DFT results

At the r²SCAN level, the (111) face of cubic CuCr2Se4 [Fd-3m, #227] shows an Ead of Cl using r²SCAN of -1.30 eV.
At the r²SCAN level, the (001) face of monoclinic Pr2Ni5B4 [C2/m, #12] shows an Ead of Cl using r²SCAN of -2.932 eV.
According to r²SCAN, the (10-10) face of trigonal Ti6N [P-31m, #162] (slab: large) has an Ead of Cl using r²SCAN of -2.68 eV, an OH adsorption energy using the regularized-restored SCAN (r²SCAN) functional of -2.08 eV and a r2SCAN adsorption energy of Cl relative to that of OH of -0.599 eV.
According to r²SCAN, the (001) face of monoclinic Li2Au4In3 [C2/m, #12] (slab: large) has an Ead of Cl using r²SCAN of -1.23 eV.
At the r²SCAN level, hexagonal CaCuAs [P63/mmc, #194] (remark: −2.42 eV on another face) shows an Ead of Cl using r²SCAN of -2.67 eV.
According to r²SCAN, the (11-3) surface of ZrNi3Si2 [C2/m] (slab: large) has an Ead of Cl using r²SCAN of -2.00 eV, an OH adsorption energy using the regularized-restored SCAN (r²SCAN) functional of -1.22 eV and a r2SCAN adsorption energy of Cl relative to that of OH of -0.781 eV.
At the r²SCAN level, the (001) face of orthorhombic Mn11Ge8 [Pnma, #62] shows an Ead of Cl using r²SCAN of -1.96 eV.
According to r²SCAN, the (001) surface of MnCoAl5 [Cmcm] (slab: large) has an Ead of Cl using r²SCAN of -2.195 eV.
According to r²SCAN, orthorhombic Y3Ni2Cu9 [Immm, #71] (remark: −2.14 eV and −2.48 eV on other faces) has an Ead of Cl using r²SCAN of -2.82 eV.
At the r²SCAN level, the (111) face of orthorhombic Y2Ni2Au [Cmmm, #65] (slab: large) shows an Ead of Cl using r²SCAN of -2.69 eV, an OH adsorption energy using the regularized-restored SCAN (r²SCAN) functional of -2.27 eV and a r2SCAN adsorption energy of Cl relative to that of OH of -0.422 eV.